DFT results

alpha-cristobalite SiO<sub>2</sub> (101) surface carrying 4.9 × 10¹⁴ single silanols/cm², band of the Si-O stretch of OH bonded to Si (mixed with the bend of CH bonded to two C and Hf; the lower in wavenumber of 2 such; 2 modes per cell) at the reacting site after the step O-H* + HfCp(NMe2)3 → O-Hf(C5H5)(NMe2)2* + HNMe2, 1.6 nm² cell / PBEsol (remark: such values missed their lab check in r2SCAN+rVV10; the product may have lower forms) / intensity-weighted harmonic frequency ΣI_iω_i/ΣI_i: 897 cm⁻¹